Computed values

Zr2NiPdCu2Al2 (P-4m2, no. 115) | r2SCAN | dNN(Zr–Cu) 2.65 Å | dNN(Zr–Ni) 2.65 Å | dNN(Cu–Al) 2.68 Å | dNN(Ni–Al) 2.68 Å | dNN(Pd–Al) 2.71 Å